First-principles data

MACE-MPA-0 (machine-learned potential) gives LiZrSe$_2$ (P-3m1) (uniaxial [0001] strain of +1.5%) a strain energy of 1.309 meV per atom and a uniaxial stress (+ tensile, − compressive) of 1.362 GPa.

GAM predicts that InGa$_3$P$_3$Sb (R3m) (+1% biaxial strain parallel to (0001)) has a lowest zone-center optical phonon frequency (negative if imaginary) of 45.20 cm⁻¹.

DFT-r2SCAN predicts that CaLaNiCu (Amm2) (uniaxial [001] strain of -3%) (remark: without LO-TO splitting) has a highest-frequency Γ mode without LO–TO splitting of 180 cm⁻¹.

DFT-r2SCAN predicts that Mg$_2$TiAl (P4/mmm) (with the lattice vectors of Mg$_2$TiSn) has an electrical resistivity at 300 K of 19 μΩ cm.